Computed values

Task: estimate the r²SCAN result for FeCo6Ge (space group P-6m2).
Answer: formation energy 0.03 eV/atom

Task: estimate the r²SCAN result for AcFeO₆I (space group P312).
Answer: volume 14.4 Å³/atom

Task: estimate the MACE-MPA-0 (machine-learned potential) result for ordered Zr₀.₅Ti₂.₅S₄ (space group Cmmm) (-3% uniaxial deformation along [001]).
Answer: energy relative to the unstrained cell 5.029 meV/atom and uniaxial stress, positive in tension -3.289 GPa

Task: estimate the PET-MAD-S 1.6 (machine-learned potential) result for LaRu₂Ga (space group Cmcm) (remark: doubtful: it relaxed to a cell whose proportions differ from the given one's by over 8%).
Answer: bulk modulus 113 GPa

Task: estimate the GGA-PBEsol result for SiN₂ (space group Pa3̄) (+1.2% uniaxial deformation along [001]).
Answer: theoretical band gap 5.01 eV

Task: estimate the HSE06 result for In2B2As3Sb (space group Fmm2) (remark: doubtful: it includes the strain energy of another functional's geometry).
Answer: formation energy 0.18 eV/atom

Task: estimate the LDA result for Fe9Co2Ni (space group P4/mmm).
Answer: volume 10.6 Å³/atom

Q: What does GGA-PBEsol give for TiMnIrSn (space group F4̄3m)?
A: The theoretical band gap is 0.15 eV.